Calculated properties

formula; case; theory; remark; result
isolated neutral Zn–Cs atom pair; ΔE = E_pair − ΣE_atom, lowest electronic state identified; scalar-relativistic PBE0; not checked against measurements; "interaction energy (3.5 Å apart) 0.024 eV; interaction energy (3.75 Å apart) -0.047 eV"
isolated neutral Cu–As atom pair; ΔE = E_pair − ΣE_atom, lowest electronic state identified; scalar-relativistic Hartree-Fock; not checked against measurements; interaction energy (2 Å apart) 0.508 eV
neutral Se atom interacting with a second neutral Se atom in vacuum; ΔE = E_pair − ΣE_atom, lowest electronic state identified; scalar-relativistic ωB97M-V; not checked against measurements; "interaction energy (0.6 Å apart) 1051.2 eV; interaction energy (0.7 Å apart) 581.7 eV; interaction energy (0.8 Å apart) 338.6 eV; interaction energy (0.9 Å apart) 208.5 eV; interaction energy (1 Å apart) 133.5 eV; interaction energy (1.1 Å apart) 86.81 eV"
an isolated pair of neutral Sc and Te atoms; lowest electronic state found, relative to the separate atoms; scalar-relativistic CCSD(T); not checked against measurements; "interaction energy (0.3 Å apart) 7227.6 eV; interaction energy (0.35 Å apart) 4874.9 eV; interaction energy (0.4 Å apart) 3425.8 eV; interaction energy (0.45 Å apart) 2493.6 eV; interaction energy (0.5 Å apart) 1864.5 eV; interaction energy (0.6 Å apart) 1052.6 eV"
an isolated pair of neutral Mg and Y atoms; lowest electronic state found, relative to the separate atoms; scalar-relativistic PBE0; not checked against measurements; "interaction energy (1.1 Å apart) 68.77 eV; interaction energy (1.2 Å apart) 48.00 eV; interaction energy (1.3 Å apart) 33.42 eV; interaction energy (1.4 Å apart) 23.49 eV; interaction energy (1.5 Å apart) 16.78 eV; interaction energy (1.6 Å apart) 12.12 eV"
an isolated pair of neutral N and Co atoms; lowest electronic state found, relative to the separate atoms; scalar-relativistic MP2; not checked against measurements; "interaction energy (0.4 Å apart) 764.7 eV; interaction energy (0.5 Å apart) 386.3 eV; interaction energy (0.6 Å apart) 193.2 eV; interaction energy (0.7 Å apart) 100.1 eV; interaction energy (0.8 Å apart) 53.47 eV; interaction energy (0.9 Å apart) 28.47 eV"
an isolated pair of neutral S and Ir atoms; lowest electronic state found, relative to the separate atoms; scalar-relativistic LDA; not checked against measurements; "interaction energy (0.7 Å apart) 550.9 eV; interaction energy (0.8 Å apart) 332.3 eV; interaction energy (0.9 Å apart) 200.9 eV"
isolated neutral La–Bi atom pair; ΔE = E_pair − ΣE_atom, lowest electronic state identified; scalar-relativistic ωB97M-V; not checked against measurements; "interaction energy (0.4 Å apart) 9724.8 eV; interaction energy (0.45 Å apart) 6859.4 eV; interaction energy (0.5 Å apart) 4987.0 eV; interaction energy (0.6 Å apart) 2742.2 eV; interaction energy (0.7 Å apart) 1593.6 eV; interaction energy (0.8 Å apart) 979.0 eV"
isolated neutral Sr–Bi atom pair; ΔE = E_pair − ΣE_atom, lowest electronic state identified; scalar-relativistic ωB97M-V; "not checked against measurements; lacks spin-orbit coupling, which matters here"; "interaction energy (1.8 Å apart) 15.68 eV; interaction energy (2 Å apart) 7.582 eV; interaction energy (2.2 Å apart) 3.387 eV; interaction energy (2.4 Å apart) 1.299 eV; interaction energy (2.6 Å apart) 0.132 eV; interaction energy (2.8 Å apart) -0.464 eV"
isolated neutral Cl–Sn atom pair; ΔE = E_pair − ΣE_atom, lowest electronic state identified; scalar-relativistic MP2; "not checked against measurements; less sure, as one determinant describes the pair poorly"; interaction energy (0.5 Å apart) 1547.1 eV
isolated neutral W–Hg atom pair; ΔE = E_pair − ΣE_atom, lowest electronic state identified; scalar-relativistic MP2; "not checked against measurements; lacks spin-orbit coupling, which matters here"; "interaction energy (2.2 Å apart) 1.459 eV; interaction energy (2.4 Å apart) 0.140 eV; interaction energy (2.6 Å apart) -0.339 eV; interaction energy (2.8 Å apart) -0.453 eV"
isolated neutral Br–Rh atom pair; ΔE = E_pair − ΣE_atom, lowest electronic state identified; scalar-relativistic Hartree-Fock; "not checked against measurements; the basis may hold a barely bound electron too tightly"; "interaction energy (0.35 Å apart) 6487.2 eV; interaction energy (0.4 Å apart) 4576.3 eV"
isolated neutral Ge–Tl atom pair; ΔE = E_pair − ΣE_atom, lowest electronic state identified; scalar-relativistic r²SCAN; not checked against measurements; "interaction energy (0.8 Å apart) 563.2 eV; interaction energy (0.9 Å apart) 348.2 eV; interaction energy (1 Å apart) 217.4 eV"
isolated neutral Co–Cs atom pair; ΔE = E_pair − ΣE_atom, lowest electronic state identified; scalar-relativistic MP2; "not checked against measurements; far from CCSD(T), as second order isn't enough"; "interaction energy (1.3 Å apart) 34.25 eV; interaction energy (1.4 Å apart) 19.85 eV; interaction energy (1.5 Å apart) 10.44 eV; interaction energy (1.6 Å apart) 4.384 eV"
isolated neutral He–Hf atom pair; ΔE = E_pair − ΣE_atom, lowest electronic state identified; scalar-relativistic ωB97M-V; "not checked against measurements; lacks spin-orbit coupling, which matters here"; interaction energy (3.25 Å apart) 0.050 eV
isolated neutral Ti–As atom pair; ΔE = E_pair − ΣE_atom, lowest electronic state identified; scalar-relativistic LDA; not checked against measurements; "interaction energy (0.6 Å apart) 680.4 eV; interaction energy (0.7 Å apart) 409.3 eV; interaction energy (0.8 Å apart) 258.6 eV; interaction energy (0.9 Å apart) 164.6 eV; interaction energy (1 Å apart) 104.0 eV; interaction energy (1.1 Å apart) 64.93 eV"